{"compound": "Σ51 (117)[1-10] symmetric tilt grain boundary in diamond-cubic C", "method": "r2SCAN", "remark": "a lower structure may exist", "minimum C-C separation [Å]": 1.48}
{"compound": "the gas-phase reaction MoF2 → MoF + F", "method": "CCSD(T)//PBE0-D3(BJ)", "enthalpy of bond dissociation at 298 K [kJ/mol]": 506.9}
{"compound": "Hf(NMe2)4 adsorbed on bare C54-TiSi2(001)", "system": "coverage 0.64 per nm², intact", "method": "rev-vdW-DF2", "remark": "the thin slab distorts; the surface is metastable, as it has a lower form", "shortest interfacial N-Ti bond, adsorbate N to substrate Ti [Å]": 2.12}
{"compound": "aqueous Si-O scission with F⁻ as the etching species (Si(OH)3-OSi(OH)3 cluster for SiO2)", "system": "with 2 extra explicit water molecules and 1 M etchant, via an associative route", "method": "B3LYP-D4/C-PCM", "remark": "this method missed its lab check", "Gibbs energy change at 25 °C on going from the structure at the foot of the ωB97M-V barrier to the one at its top [kJ/mol]": 74.1}
{"compound": "zincblende indium(III) phosphide", "system": "C substitutional on In, neutral charge state, spin S = 1/2, off-site relaxation of carbon", "method": "r2SCAN + T-matrix and Boltzmann transport", "remark": "this method missed its lab check; leaves out scattering by the defect's spin or reorientation", "concentration of defects at which the phonon thermal conductivity at 300 K falls by 10% [per cm³]": 2.4e+18, "concentration of defects at which the phonon thermal conductivity at 300 K falls by 50% [per cm³]": 3.5e+19}
{"compound": "otherwise H-covered Ge(001) with a (2×1) reconstruction", "system": "reaction AsH3(g) → AsH2* + H* (dissociative adsorption) at the two atoms of one dimer (bare Ge and bare Ge), periodic surface cell, 2.56 nm²", "method": "r2SCAN+rVV10", "TS distance between the As and Ge atoms that become bonded [Å]": 2.48, "TS distance between the H and Ge atoms that become bonded [Å]": 2.08, "TS bond length of the As–H bond that is cleaved [Å]": 1.67, "lower bound on the imaginary vibrational wavenumber of the transition state [cm⁻¹]": 815}
{"compound": "third transition state in the aqueous cleavage of the Si-O bond of SiF3-OSi(OH)F2 (a cluster model of SiO2) by HF with H3O⁺", "system": "3 further explicit waters, etchant at 1 mol/L, its parts already together, associative path; at this point: H transfer", "method": "B3LYP-D4/C-PCM", "d(Si–O) for the bond to the leaving group [Å]": 1.845, "absolute value of the imaginary frequency [cm⁻¹]": 383}
{"compound": "gas-phase dissociation GaMe(OiPr)⁺ → GaMe⁺ + OiPr", "method": "ωB97M-V//ωB97X-D3(BJ)", "remark": "not checked against measurements", "D(0 K) [eV]": 3.77}